Computed values

Crystal & Method & Remark & Result \\
\hline
Li adatom defect in free-standing monolayer InSe & rev-vdW-DF2 & depends on the cell's size; not checked against measurements & defect formation energy in the neutral charge state, with the Li chemical potential set by bcc Li -0.57 eV \\
free-standing 2H-WS2 monolayer with an Co interstitial inside the layer & rev-vdW-DF2 & the same atoms are lower as another defect; not checked against measurements & neutral-defect formation energy with μ_Co from hcp Co 5.33 eV \\
free-standing 2H-MoTe2 monolayer with an O interstitial inside the layer & rev-vdW-DF2 & not checked against measurements & defect formation energy in the neutral charge state, with the chemical potential set by O2 gas -0.84 eV \\
O_Cl defect in a free-standing BiOCl monolayer & r2SCAN+rVV10 & not checked against measurements & formation energy when neutral (from O2 gas and Cl2 gas) 2.21 eV \\
S interstitial inside the layer of free-standing monolayer 1T-PtS2 & rev-vdW-DF2 & depends on the cell's size; the same atoms are lower as another defect; not checked against measurements & neutral formation energy referenced to α-S 3.15 eV; E_f (q = 0, Pt-rich) 3.65 eV; E_f (q = 0, S-rich) 3.15 eV \\
Te on S's site in free-standing monolayer GaS & r2SCAN+rVV10 & not checked against measurements & E_f (q = 0) vs. solid Te and α-S 0.97 eV \\
substitutional defect (NH2)_Se in an unsupported 2H-MoSe2 monolayer & r2SCAN+rVV10 & not checked against measurements & formation energy when neutral (from N2 gas, H2 gas and solid Se) 1.11 eV \\
substitutional Cl at the Se site in a freestanding 2H-WSe2 monolayer under a tensile biaxial strain of 2% & HSE06 & depends on the cell's size; not checked against measurements & formation enthalpy of the neutral defect with respect to Cl2(g) and Se(s) 1.46 eV \\
Ni interstitial inside the layer of free-standing monolayer 1T-PtSe2 & r2SCAN+rVV10 & not checked against measurements & neutral defect formation energy referenced to fcc Ni 2.01 eV \\
As on N's site in free-standing monolayer h-BN & r2SCAN+rVV10 & depends on the cell's size; not checked against measurements & formation energy when neutral (from solid As and N2 gas) 4.95 eV \\
In_Si defect in a free-standing MoSi2N4 monolayer & r2SCAN+rVV10 & a carrier spreads over the cell; not checked against measurements & formation energy when neutral (from solid In and diamond-structure Si) 4.44 eV \\
N_Te in free-standing monolayer 2H-WTe2 & HSE06 & not checked against measurements & formation enthalpy of the neutral defect with respect to N2(g) and Te(s) 0.89 eV \\
an adatom of S on free-standing monolayer MoS2 (2H) under 2% biaxial tension & HSE06 & not checked against measurements & neutral formation energy referenced to α-S 1.12 eV; E_f (q = 0, Mo-rich) 2.56 eV; E_f (q = 0, S-rich) 1.12 eV \\
C_Se point defect in unsupported puckered 2D GeSe & r2SCAN+rVV10 & not checked against measurements & formation energy when neutral (from graphite and solid Se) 3.82 eV \\
Sn-substitutional Sb in freestanding ML 1T-SnSe2 & HSE06 & a lower bound, as the guest's own compounds aren't counted; not checked against measurements & neutral defect formation energy under Sn-rich conditions, with μ_Sb referenced to solid Sb 0.93 eV; neutral defect formation energy under Se-rich conditions, with μ_Sb referenced to solid Sb -0.29 eV \\
S-substitutional Bi in freestanding ML 1T-SnS2 & r2SCAN+rVV10 & a lower bound, as the guest's own compounds aren't counted; not checked against measurements & neutral defect formation energy under Sn-rich conditions, with μ_Bi referenced to solid Bi 1.70 eV; neutral defect formation energy under S-rich conditions, with μ_Bi referenced to solid Bi 2.39 eV \\
a vacancy of S beside a vacancy of S in the same plane in free-standing monolayer WSSe (Janus 2H) & rev-vdW-DF2 & not checked against measurements & neutral formation energy referenced to α-S 6.36 eV \\
Re on Hf's site beside a vacancy of S in free-standing monolayer 1T-HfS2 & rev-vdW-DF2 & not checked against measurements & formation energy when neutral (from hcp Re, hcp Hf and α-S) 7.22 eV \\
Se-substitutional Cl in freestanding ML 1T-HfSe2 & HSE06 & depends on the cell's size; a lower bound, as the guest's own compounds aren't counted; not checked against measurements & defect formation energy in the neutral charge state, Hf-rich limit, Cl2 gas as the Cl reservoir -2.46 eV; defect formation energy in the neutral charge state, Se-rich limit, Cl2 gas as the Cl reservoir -0.13 eV \\
Cl_S point defect in unsupported puckered 2D GeS & HSE06 & the same atoms are lower as another defect; not checked against measurements & charge-neutral formation energy with respect to Cl2 gas and α-sulfur 0.71 eV \\
substitutional S on the P site in freestanding single-layer black phosphorus & rev-vdW-DF2 & not checked against measurements & formation energy when neutral (from α-S and black P) 0.70 eV; formation energy when neutral (with P from the monolayer itself and the rest from the elements) 0.81 eV \\